(0001) ScIr2Ga4 surface (R-3m, rhombohedral), 20.7 Å film by r²SCAN+D3(BJ)+SOC → density of states within about 0.2 eV of the Fermi energy 0.454 states/eV per atom
InAu2Sb (Pmmn), (100) surface, 8.7 Å film by DFT-LDA → density of states within about 0.2 eV of the Fermi energy 0.332 states/eV per atom
(110) PtAg2Cu3 surface (Pmmm, orthorhombic), 8.8 Å film by r²SCAN+SOC → density of states within about 0.2 eV of the Fermi energy 0.358 states/eV per atom
MoAl (P4/nmm) by LDA+SOC → density of states within about 0.2 eV of the Fermi energy 0.492 states/eV per atom, average Fermi velocity 4.193 10⁵ m/s